glassy InGaZnO4, O atom (bonded to 1 In, 1 Ga and 2 Zn; 3.05 Å from the defect) at an O vacancy (charge +2; the missing O was bonded to 2 Ga and 1 Zn; nearest metals Ga at 2.3 Å, Zn at 2.6 Å, Ga at 3.0 Å, Ga at 3.4 Å and Zn at 3.4 Å)
functional: DFT (r2SCAN)
remark: not checked against measurements; a learned potential made the glass; without the cell's charged background, about 0.2 eV higher per unit of positive charge; with the core hole its sign may differ
initial-state O 1s binding-energy shift (relative to its element's mean in the defect-free film): 0.37 eV
initial-state O 1s binding-energy shift (relative to the same atom without the defect): 0.33 eV